r2SCAN+rVV10 run on monoclinic Pd₂Sn₂SeS₅ [#8] finished: mean separation ⟨d⟩ between selenium and its 2 closest neighbors = 2.447 Å, mean separation ⟨d⟩ between sulfur and its 2 closest neighbors = 2.376 Å
rVV10 run on monoclinic Ge₂STeSe₂ [#8] finished: mean separation ⟨d⟩ between selenium and its 2 closest neighbors = 2.432 Å, mean separation ⟨d⟩ between tellurium and its 2 closest neighbors = 2.626 Å
r2SCAN+D3(BJ) run on Si2STeSe2 [Cm] finished: mean separation ⟨d⟩ between selenium and its 2 closest neighbors = 2.284 Å, mean separation ⟨d⟩ between tellurium and its 2 closest neighbors = 2.494 Å
HSE06 run on Cs2MgPbSe2S2 [C2] finished: mean separation ⟨d⟩ between selenium and its 2 closest neighbors = 2.641 Å, mean separation ⟨d⟩ between sulfur and its 2 closest neighbors = 2.514 Å
r2SCAN run on monoclinic Cs₄TeSeS₄ [#8] finished: mean separation ⟨d⟩ between selenium and its 2 closest neighbors = 2.235 Å, mean separation ⟨d⟩ between tellurium and its 2 closest neighbors = 2.409 Å
r2SCAN run on monoclinic CsAuSe₃ [#15] finished: mean separation ⟨d⟩ between selenium and its 2 closest neighbors = 2.406 Å